DFT results

1. Pd5AlSb (No. 62), (001) surface plane: DFT-r2SCAN surface energy 1.11 J/m2